Mg₆PtAg₂ (P3̄m1)
functional: r2SCAN meta-GGA
formation energy: -0.30 eV per atom

LaTaN₂O (P2₁/m)
functional: DFT (PBEsol)
remark: doubtful
hole mass (harmonic mean over directions): 1.018 m_e

VRu2Zn (P4/mmm)
functional: DFT (PBEsol)
density of states within about 0.4 eV of the Fermi level: 0.702 states/eV per atom
shear modulus (Hill average): 91.42 GPa
Young's modulus (Hill average): 243.6 GPa
elastic constant C11: 365.8 GPa
elastic constant C12: 189.8 GPa
elastic constant C13: 196.9 GPa

V12Ge3As (Fm-3)
functional: r2SCAN meta-GGA
density of states within about 0.4 eV of the Fermi level: 1.107 states/eV per atom
energy of mixing from V3Ge and V3As in the Pm-3n structure: -2.543 meV/atom

NaZnSeH (R3̄m), neutral Na antisite on the Zn site (NaZn), 32-site supercell, all Δμ = 0 relative to the elemental phases
functional: PET-MAD-S 1.6 (machine-learned potential)
formation energy: 1.11 eV

Cr2SbTe6 (P-31m), (11-20) surface, 10.5 Å film
functional: PBEsol+DMFT
remark: not the ground state
largest lasting moment of a d shell in the paramagnet: 3.053 μB
largest instantaneous moment of a d shell: 3.368 μB

Ba2AgO4 (I4/mmm), (001) surface, 6.4 Å film
functional: DFT-LDA
work function: 3.37 eV

Cu₃SbTe₄ (I4̄2m), Ag substitutional on Cu (AgCu) (site 2 of 2), site fraction 1/12
functional: HSE06 hybrid DFT
density of states within about 0.4 eV of the Fermi level: 0.194 states/eV per atom

RbCo3O6 (C2/m), (010) surface, 4.2 Å film
functional: HSE06 hybrid DFT
remark: doubtful
calculated band gap: 1.69 eV

Y₃AsS₂ (P3̄m1), (101̄0) face, slab thickness = 6.8 Å
functional: SOGGA
density of states within about 0.2 eV of the Fermi level: 0.509 states/eV per atom

scrutinyite (PbO₂)
functional: r2SCAN meta-GGA
formation energy: -0.97 eV per atom
measured: formation enthalpy = -265.8 kJ/mol (α, 298 K)

BaWN₃ (P1)
functional: HISS
calculated widest gap near the Fermi level: 2.310 eV
calculated gap between filled and empty levels: 2.310 eV

Ag₂Al (P4/nmm), (001) face, slab thickness = 12.0 Å
functional: HSE06 hybrid DFT
density of states within about 0.2 eV of the Fermi level: 0.405 states/eV per atom

Ir₄Co (I4/m), (110) face, slab thickness = 12.6 Å
functional: DFT (PBEsol)
density of states within about 0.2 eV of the Fermi level: 1.240 states/eV per atom
spin polarisation near the Fermi level: -15.24 %
largest spin moment on one atom: 1.270 μB

NbCo3Al2 (P4/mmm), Cd substituting for Al, 1 in 8
functional: r2SCAN meta-GGA
substitution energy: 2.98 eV

V₃W₂Mo₃ (Immm), (010) face, slab thickness = 6.5 Å
functional: PET-OMAD-S (machine-learned potential)
surface energy: 3.07 J/m²